formula, system, functional, remark, result
a-InGaZnO (In:Ga:Zn = 2:3:1), "O atom (neighbours Ga at 1.98 Å (which has 4 O), In at 2.16 Å (6 O), In at 2.33 Å (5 O), In at 2.56 Å (6 O); 2.78 Å from the defect) at interstitial H (charge -1; as H on metal; nearest metals Ga at 1.7 Å, In at 2.2 Å, Ga at 2.8 Å, Zn at 2.9 Å and In at 3.0 Å)", LAK on r2SCAN geometries, such values missed their lab check; a learned potential made the glass; usually not the lowest form at this charge; includes a lasting rearrangement of the glass, ¹⁷O quadrupolar coupling constant C_Q 2.67 MHz; quadrupolar asymmetry parameter η_Q 0.68
a-InGaZnO (In:Ga:Zn = 1:3:6), "O atom (bonded to 1 In and 3 Zn; 3.01 Å from the defect) at an O vacancy holding two H (charge +2; as one H on metal and a hydroxyl; the missing O was bonded to 1 Ga and 3 Zn; nearest metals Ga at 1.6 Å, Zn at 2.1 Å, Zn at 2.1 Å, Zn at 2.6 Å and In at 3.4 Å)", HSE06 on r2SCAN geometries, such values missed their lab check; a learned potential made the glass, ¹⁷O quadrupolar coupling constant C_Q 2.32 MHz
In₂O₃ in the amorphous phase, "O atom (bonded to 4 In at 2.07 to 2.38 Å), defect-free, quenched sample 6", r²SCAN, such values missed their lab check; a learned potential made the glass, ¹⁷O quadrupolar coupling constant C_Q 2.82 MHz; quadrupolar asymmetry parameter η_Q 0.64
a-InGaZnO (In:Ga:Zn = 1:3:2), "O atom (bonded to 2 In, 1 Ga and 1 Zn at 1.98 to 2.24 Å), defect-free, quenched sample 6", HSE06 on r2SCAN geometries, such values missed their lab check; a learned potential made the glass, ¹⁷O quadrupolar coupling constant C_Q 3.33 MHz
Ga₂O₃ in the amorphous phase, "O atom (bonded to 3 Ga; 3.63 Å from the defect) at an O vacancy holding two H (charge 0; as two H on metals; the missing O was bonded to 3 Ga; nearest metals Ga at 1.9 Å, Ga at 2.2 Å, Ga at 2.6 Å, Ga at 2.7 Å and Ga at 2.9 Å)", r²SCAN, such values missed their lab check; a learned potential made the glass, ¹⁷O quadrupolar coupling constant C_Q 5.39 MHz; quadrupolar asymmetry parameter η_Q 0.18
amorphous indium gallium oxide with an atomic In:Ga ratio of 3:1, "O atom (bonded to 4 In; 3.31 Å from the defect) at an O vacancy (charge 0; the missing O was bonded to 4 In; nearest metals In at 1.5 Å, In at 2.2 Å, In at 2.2 Å, In at 2.5 Å and In at 3.7 Å)", r²SCAN, such values missed their lab check; a learned potential made the glass, ¹⁷O quadrupolar coupling constant C_Q -3.22 MHz; quadrupolar asymmetry parameter η_Q 0.31
amorphous gallium zinc oxide with an atomic Ga:Zn ratio of 1:1, "O atom (bonded to 2 Ga and 2 Zn; 3.31 Å from the defect) at interstitial H (charge +1; as a hydroxyl; nearest metals Zn at 2.3 Å, Ga at 2.6 Å, Ga at 2.6 Å, Zn at 2.6 Å and Zn at 2.7 Å)", LAK on r2SCAN geometries, such values missed their lab check; a learned potential made the glass, ¹⁷O quadrupolar coupling constant C_Q -1.90 MHz
amorphous indium gallium oxide with an atomic In:Ga ratio of 2:1, "O atom (bonded to 2 In and 1 Ga; 3.75 Å from the defect) at interstitial H (charge +1; as a hydroxyl; nearest metals Ga at 2.4 Å, In at 2.6 Å, Ga at 2.7 Å, In at 2.7 Å and Ga at 2.8 Å)", LAK on r2SCAN geometries, such values missed their lab check; a learned potential made the glass, ¹⁷O quadrupolar coupling constant C_Q 4.38 MHz
a-InGaZnO (In:Ga:Zn = 1:1:4), "O atom (bonded to 4 Zn; 3.81 Å from the defect) at interstitial H (charge -1; as H on metal; nearest metals Zn at 1.6 Å, Zn at 1.8 Å, Zn at 2.7 Å, Zn at 3.0 Å and Ga at 3.1 Å)", HSE06 on r2SCAN geometries, such values missed their lab check; a learned potential made the glass; usually not the lowest form at this charge, ¹⁷O quadrupolar coupling constant C_Q 1.92 MHz
amorphous In-Ga-Zn oxide (In:Ga:Zn = 1:2:1), "O atom (bonded to 3 Ga; 2.21 Å from the defect) at interstitial H (charge -1; as a hydroxyl; nearest metals In at 2.7 Å, In at 2.9 Å, Ga at 3.1 Å, Ga at 3.2 Å and In at 3.2 Å)", r²SCAN, "such values missed their lab check; a learned potential made the glass; metals trap two of the electrons, and in HSE06 such forms are almost never as stable as charge +1; includes a lasting rearrangement of the glass", ¹⁷O quadrupolar coupling constant C_Q 4.88 MHz; quadrupolar asymmetry parameter η_Q 0.12
amorphous indium zinc oxide with an atomic In:Zn ratio of 5:1, "O atom (bonded to 1 In and 3 Zn at 1.94 to 2.10 Å), defect-free, quenched sample 6", r²SCAN, such values missed their lab check; a learned potential made the glass, ¹⁷O quadrupolar coupling constant C_Q 1.45 MHz; quadrupolar asymmetry parameter η_Q 0.77
amorphous gallium zinc oxide with an atomic Ga:Zn ratio of 2:1, "O atom (bonded to 2 Ga and 2 Zn; 3.40 Å from the defect) at an O vacancy with one H 2.3 Å away (charge -1; as H on metal; the missing O was bonded to 2 Ga and 1 Zn; the metals nearest to the vacant site are Zn at 1.2 Å, Ga at 1.7 Å, Ga at 2.5 Å, Ga at 3.0 Å and Ga at 3.1 Å)", LAK on r2SCAN geometries, such values missed their lab check; a learned potential made the glass; metals trap two of the electrons, ¹⁷O quadrupolar coupling constant C_Q -2.83 MHz